Computed values

r2SCAN gives tetragonal Mn<sub>2</sub>ScGe<sub>2</sub> in I4/mmm a largest spin moment within a sphere of 3.29 μB. r2SCAN+U gives monoclinic Mo<sub>3</sub>ScZnO<sub>8</sub> in Cc a largest spin moment within a sphere of 1.64 μB and a best other order less best altermagnet of -0.3 meV per magnetic atom.